tetragonal AlInIr₂Ti₂Mg₂ (P4̄m2, no. 115), (001) biaxial strain, ε = +1% by MVS => onset of strong absorption (10 per μm) 1.617 eV, reflectance at 589 nm 58.06 %, refractive index at 589 nm 5.848, extinction coefficient at 589 nm 2.980, refractive index at 193 nm 1.518, extinction coefficient at 193 nm 2.245
Ca3CdZn2N2As2 (Pm) by DFT-HSE06 => onset of strong absorption (10 per μm) 2.367 eV, reflectance at 589 nm 29.44 %, refractive index at 589 nm 3.356, extinction coefficient at 589 nm 0.226, refractive index at 193 nm 1.533, extinction coefficient at 193 nm 1.812
KBaAgHfS4 (P-42c) by PBEsol0 => onset of strong absorption (10 per μm) 4.229 eV, reflectance at 589 nm 14.14 %, refractive index at 589 nm 2.205, extinction coefficient at 589 nm 0.000, refractive index at 193 nm 2.260, extinction coefficient at 193 nm 1.223
Rb2Ag2ZrSe4 (C222) by DFT-PBEsol => onset of strong absorption (10 per μm) 2.578 eV, reflectance at 589 nm 25.05 %, refractive index at 589 nm 2.998, extinction coefficient at 589 nm 0.129, refractive index at 193 nm 1.996, extinction coefficient at 193 nm 1.507